monoclinic tungsten molybdenum sulfide WMo2S6 (space group Cm, #8), (001) plane strained biaxially by +1.5%
functional: PBE+D3(BJ)
longest W–X distance (X = first-shell neighbor): 2.411 Å
(001) out-of-plane strain: -0.784 %

WMo2N3 (space group C2/m), +1.2% uniaxial strain along [001]
functional: PBEsol
longest W–X distance (X = first-shell neighbor): 2.167 Å
average strain perpendicular to the loading direction: -0.328 %

orthorhombic tungsten molybdenum selenide W3MoSe8 (space group Pmm2, #25)
functional: PBE+D3(BJ)
longest W–X distance (X = first-shell neighbor): 2.534 Å

orthorhombic WMoSSe3 (space group Pmn21, #31), (010) plane strained biaxially by -1%
functional: PBE+D3(BJ)
longest W–X distance (X = first-shell neighbor): 2.525 Å
(010) out-of-plane strain: 0.393 %

monoclinic zinc cadmium tungsten oxide ZnCdW2O8 (space group P2, #3), uniaxially strained by -1.6% along [100]
functional: r²SCAN
longest W–X distance (X = first-shell neighbor): 2.102 Å
average strain perpendicular to the loading direction: 0.563 %

orthorhombic tungsten ruthenium phosphide WRuP2 (space group Pmn21, #31)
functional: PBEsol
longest W–X distance (X = first-shell neighbor): 2.470 Å

WPtPd (space group Imm2), -3.6% biaxial strain in the (001) plane
functional: PBEsol
longest W–X distance (X = first-shell neighbor): 2.859 Å
(001) out-of-plane strain: 3.106 %

W2MoO9 (space group Cmmm), at 10 GPa
functional: PBE
longest W–X distance (X = first-shell neighbor): 1.895 Å
relative volume change: -5.261 %